Calculated properties

r2SCAN+rVV10 gives Ge1 Sn1 [Imm2] a density of electronic states g(E) within roughly 0.4 eV on either side of the Fermi level of 0.088 states/eV per atom. DFT (PBE) gives the Ni<sub>Cu</sub> defect in Cu2 Mg1 [Fd-3m] (1 out of 16) a density of electronic states g(E) within roughly 0.4 eV on either side of the Fermi level of 0.393 states/eV per atom. DFT (PBE) predicts that the Pt<sub>Co</sub> defect in cobalt [Fm-3m] (1 out of 27) has a density of electronic states g(E) within roughly 0.4 eV on either side of the Fermi level of 1.137 states/eV per atom, a DOS spin polarization near E<sub>F</sub> of -68.86 %, a net spin magnetisation per cell of 43.54 μ_B and a highest spin moment of any atom of 1.703 μ_B. DFT (PBEsol) gives the Al<sub>Ni</sub> defect in Ni2 Pt1 [P-3m1] (doped with 12.5% aluminum) a density of electronic states g(E) within roughly 0.4 eV on either side of the Fermi level of 1.201 states/eV per atom, a DOS spin polarization near E<sub>F</sub> of -46.05 %, a net spin magnetisation per cell of 4.048 μ_B and a highest spin moment of any atom of 0.634 μ_B. optB88-vdW predicts that B2 FeCo (remark: doubtful) has a density of electronic states g(E) within roughly 0.4 eV on either side of the Fermi level of 0.715 states/eV per atom and a DOS spin polarization near E<sub>F</sub> of -57.66 %. DFT-LDA predicts that the Al<sub>Mg</sub> defect in half-Heusler MgCuSn (1 out of 8) has a density of electronic states g(E) within roughly 0.4 eV on either side of the Fermi level of 0.312 states/eV per atom. DFT (PBEsol) gives the Cd<sub>In</sub> defect in bcc indium (1 out of 32) (remark: doubtful) a density of electronic states g(E) within roughly 0.4 eV on either side of the Fermi level of 0.500 states/eV per atom. PBE+D3(BJ) predicts that Bi substituting for Se (next to 3 Nb) in WNbS2Se2 [P3m1] (12.5% Bi) has a density of electronic states g(E) within roughly 0.4 eV on either side of the Fermi level of 0.299 states/eV per atom.